AuVSe<sub>2</sub> in P6<sub>3</sub>/mmc; DFT-r2SCAN; m<sub>e</sub>* in the ab plane: 1.4 m_e; effective electron mass in the c direction: 0.62 m_e
CuAuF<sub>6</sub> in P2<sub>1</sub>/c; r2SCAN+U; magnetization M: 0.00 μB/atom
Tl<sub>2</sub>PbCrCl<sub>6</sub> in P-1; r2SCAN+U+rVV10; energy above the convex hull: 47 meV/atom; crystallographic density D<sub>x</sub>: 5.21 g/cm³; spin-orbit-corrected formation energy per atom: -1.191 eV atom⁻¹
ScMgPt<sub>6</sub> in P4/mmm; DFT-r2SCAN; DOS at E<sub>F</sub> with SOC: 0.77 per eV per atom; spin-orbit-corrected cohesive energy E<sub>coh</sub>: 5.42 eV atom⁻¹
C10H16N6NiO6 in P21/c; r2SCAN+rVV10; formation energy: -0.24 eV atom⁻¹
ZrAsS in Immm; DFT-r2SCAN; bulk modulus: 107 GPa
Fr<sub>4</sub>Pa<sub>3</sub>O<sub>10</sub> in I4/mmm; DFT-r2SCAN; DOS at E<sub>F</sub> with SOC: 0.23 per eV per atom
Li2PuMo2O10 in P-1; DFT-r2SCAN; NN Mo–O separation: 1.75 Å; NN Pu–O separation: 1.76 Å; NN Li–O separation: 2.00 Å
Ti<sub>2</sub>RhGa in F-43m; DFT-r2SCAN; computed band gap E<sub>g</sub>: 0.00 eV
SrGa2H2 in P-3m1; DFT-r2SCAN; density of states at the Fermi energy: 0.033 per eV per atom
WFe<sub>3</sub> in P4/mmm; DFT-r2SCAN; real relative permittivity (n² − k²) at 633 nm: -0.09; absorptive part ε<sub>2</sub> of the complex permittivity for 633 nm light: 26
CoPd in Cmmm; DFT-r2SCAN; first-neighbor distance r(Co–Co): 2.27 Å; NN Co–Pd separation: 2.61 Å